DFT results

formula & system & theory & remark & result \\
\hline
non-crystalline La$_{2}$Si$_{2}$O$_{7}$ & reaction La-O + HF → La-F + H-O of one molecule with one La-O bond, for a single typical 2.46 Å bond, target La 6-fold coordinated by O, leaving O attached to 1 Si and 2 La at 120° and 132° to the bond & r2SCAN+rVV10 & this method missed its lab check on reaction energies; a learned potential made the glass; other bonds change too; the search is unsure in glasses with a metal; the molecule falls apart with no barrier & ΔE$_{r}$ with respect to the isolated gas molecule and the empty glass host (exothermic if < 0) -0.60 eV \\
surface reaction N$_{2}$H$_{4}$(ads) → 2 NH$_{2}$(ads) on Mo(110) with NH preadsorbed at a coverage of 12.5 nm⁻² & surface cell area 1.12 nm² & r2SCAN+rVV10//rev-vdW-DF2 & not checked against measurements & reaction energy with each species adsorbed separately -2.51 eV \\
Cl-terminated Si(100)-(2×1) (one Cl per dimer atom) & etch step (*Si)2SnCl2 → the surface without it + SnCl2(g) (SnCl2 leaving; once the site has reacted with 1 Cl2; Sn in place of the reacting Si atom), 1.18 nm² surface cell & HSE06-D3(BJ)//r2SCAN+rVV10 & r2SCAN+rVV10 missed its lab check on desorption; includes the strain of a crowded layer & ΔE$_{r}$ (final state: separated products) 1.20 eV \\
non-crystalline SiO$_{2}$ with 4.1 surface OH groups per square nanometer & reaction Mo(CO)6 → Mo(CO)5* + CO at a full inhibitor layer of butyltrihydroxysilane (bound by Si(nBu)(OH)3 + H* → SiC4H11O2* + H2O; 2.8 per nm²), less one molecule per cell,, 1.45 nm² supercell & ωB97M-V//r2SCAN+rVV10 & not checked against measurements; one patch of a glass that a learned potential made; the slab has a lower form & reaction energy with the products still adsorbed, referenced to the separated reactants 0.16 eV \\
4H-SiC(0001) with 1 ML of OH (one atop each surface Si) & reaction O-H* + MoOCl4 → O-MoCl4(OH)*, 0.98 nm² supercell & r2SCAN+rVV10 & not checked against measurements; on the hexagonally stacked one of this polytype's two terraces & reaction energy with the products still adsorbed, referenced to the separated reactants 0.69 eV \\
Cu2O(100) with 5.6 bridging OH per nm² (a model of copper's native oxide) & reaction Hf(NMe2)4 → Hf(NMe2)3* + NMe2* (Hf(NMe2)4 = tetrakis(dimethylamido)hafnium) at a full inhibitor layer of 3-hexyne (bound by hexyne + H* → C6H11*; 2.8 per nm²), less one molecule per cell,, 1.43 nm² cell & r2SCAN+rVV10 & not checked against measurements; a product has no bond to the surface, and might desorb & reaction energy with the products still adsorbed, referenced to the separated reactants -0.80 eV \\
cyclo[CCCH$_{2}$CH$_{2}$CCHCH$_{2}$CH](ads) + O(ads) → cyclo[CCCH$_{2}$CH$_{2}$CCCH$_{2}$CH](ads) + OH(ads) on Ir(111) & - & RPBE//rev-vdW-DF2 & not checked against measurements & reaction energy with each species adsorbed separately 0.16 eV \\
CH$_{3}$OH(a) → CH$_{3}$O(a) + H(a) on the Al-terminated (100) face of RuAl & - & rev-vdW-DF2 & not checked against measurements & reaction energy with each species adsorbed separately -0.94 eV \\
elementary step Al(CH$_{3}$CH(CH$_{2}$)CH$_{3}$)3Cl* → Al(CH$_{3}$CH(CH$_{2}$)CH$_{3}$)2Cl* + CH$_{3}$CH(CH$_{2}$)CH$_{3}$* over the Al–Ir-terminated (110) surface of IrAl & - & rev-vdW-DF2 & this method puts whole depositions too far uphill; a bond is so stretched that an adsorbate may be little more than its pieces; an adsorbate has partly split & reaction energy with each species adsorbed separately -1.35 eV \\
reaction Mo((CH3)3CNH)((CH3)3CN)(NH2)* → Mo((CH3)3CNH2)((CH3)3CN)(NH)* on Mo/N-terminated β-Mo2N(001) & - & r2SCAN+rVV10//rev-vdW-DF2 & this method puts whole depositions too far uphill; the program warned about an electronic state & reaction energy with each species adsorbed separately 0.94 eV \\
organosilicate glass (SiCOH) with one methyl group to three Si (modelled as Si30C10O55H30) & reaction Si-O + NH3 → Si-NH2 + H-O of one molecule with one Si-O bond, at one 1.63 Å bond picked for a low product, with the attacked Si bonded to 3 O and 1 C, and the leaving O to 2 Si at an angle of 151° to the bond & r2SCAN+rVV10 & this method missed its lab check on reaction energies; the glass is a bond-switching model & ΔE$_{r}$ with respect to the isolated gas molecule and the empty glass host (exothermic if < 0) -0.20 eV \\
cyclo[CH$_{2}$CH$_{2}$CH$_{2}$CH$_{2}$CH$_{2}$]* + * → cyclo[CH$_{2}$CH$_{2}$CH$_{2}$CH$_{2}$CH]* + H* over Cu(111) & - & rev-vdW-DF2 & not checked against measurements & reaction energy with each species adsorbed separately 0.95 eV \\
surface decomposition of CH$_{3}$C* to CH$_{2}$C* + H* on the Al termination of θ-CuAl$_{2}$(001) & - & r2SCAN+rVV10//rev-vdW-DF2 & not checked against measurements & reaction energy with each species adsorbed separately 0.73 eV \\
splitting of Co(PF$_{3}$)$_{2}$* into Co(PF$_{3}$)* + PF$_{3}$* on the mixed aluminum/cobalt-terminated CoAl(110) surface & - & RPBE//rev-vdW-DF2 & this method puts whole depositions too far uphill & reaction energy with each species adsorbed separately -0.38 eV \\
reaction CCHCHCHC* → CHCHCHC* + C* on Ni/Si-terminated NiSi(010) (axes b < a < c) & - & rev-vdW-DF2 & not checked against measurements; the surface itself rearranges & reaction energy with each species adsorbed separately -0.26 eV \\
bare amorphous InGaZnO4 & etch step COF2(g) → COF (on 1 Ga and 1 O) + F (on 2 Zn) (COF2 breaking its C-F bond), 1.16 nm² cell & rev-vdW-DF2//r2SCAN+rVV10 & not checked against measurements; one patch of a glass that a learned potential made & product energy minus the sum of the isolated reactant energies -1.51 eV \\
OH/H$_{2}$O-terminated GaN(0001), with OH on 3/4 and H$_{2}$O on 1/4 of the topmost Ga atoms & reaction OH* + BuSH → SBu* + H2O (BuSH = butanethiol), 1.05 nm² supercell & ωB97M-V//r2SCAN+rVV10 & not checked against measurements; other bonds change too; the polar slab has an unscreened field; the slab has a lower form & reaction energy with the products still adsorbed, referenced to the separated reactants -0.50 eV; ΔE, separated reactants → separated products -0.04 eV; desorption energy of the gaseous by-product 0.46 eV \\
the reaction Ru(CH3)(CO)2* → Ru(CH3)(CO)* + CO* on Ru(0001) & - & r2SCAN+rVV10//rev-vdW-DF2 & this method puts whole depositions too far uphill & reaction energy with each species adsorbed separately -0.16 eV \\
non-crystalline Si$_{2}$N$_{2}$O & reaction Si-N + H2 → Si-H + H-N of one molecule with one Si-N bond, one bond chosen for a low-lying TS, d(Si–N) = 1.77 Å, ∠Si–N–Si = 120° and 132° from this bond, 4 N on the attacked Si, 3 Si on the leaving N & r2SCAN on r2SCAN+rVV10 geometries & the same calculation in r2SCAN+rVV10 missed its lab check on reaction energies; a learned potential made the glass & ΔE$_{r}$ with respect to the isolated gas molecule and the empty glass host (exothermic if < 0) 0.47 eV \\
reaction H2* + Cl* → HCl* + H* on Si-terminated C54-TiSi2(111) & - & RPBE//rev-vdW-DF2 & not checked against measurements & reaction energy with each species adsorbed separately 0.56 eV \\
the reaction RhCl2* → RhCl* + Cl* on Rh(111) precovered with 9.9 O per nm² & 1.01 nm² cell & optB88-vdW//rev-vdW-DF2 & this method puts whole depositions too far uphill; the layer rearranges into a higher form than its reference, and a lower one may exist; the search may have missed a lower arrangement of the layer & reaction energy with each species adsorbed separately 0.49 eV \\
cyclo[CCHCH$_{2}$CH$_{2}$CHCH]* + * → cyclo[CCHCH$_{2}$CHCHCH]* + H* over Co(0001) & - & optB88-vdW//rev-vdW-DF2 & not checked against measurements & reaction energy with each species adsorbed separately -0.22 eV \\
amorphous MoO3 with 4.1 OH per nm² (a model of molybdenum's native oxide), carrying the product of Mo(CO)6 → Mo(CO)5* + CO & reaction Mo(CO)5* + H2 → Mo(CO)4(H2)* + CO, 1.46 nm² cell & optB88-vdW//r2SCAN+rVV10 & not checked against measurements; its electronic state is in doubt; one patch of a glass that a learned potential made; the precursor's own reaction is doubtful & ΔE, separated reactants → separated products 0.98 eV \\
CH$_{2}$N(a) → CH$_{2}$(a) + N(a) on the Al-terminated (110) face of Al$_{3}$Ti & - & r2SCAN+rVV10//rev-vdW-DF2 & not checked against measurements & reaction energy with each species adsorbed separately -0.26 eV \\